Crystal & System & Method & V off-site displacement Δr [Å] \\
\hline
zinc-blende indium arsenide & vanadium on the In site, neutral, 2 unpaired electrons & r²SCAN & 0.00 \\
w-indium nitride & vanadium on the In site, charge +2 & r²SCAN & 0.01 \\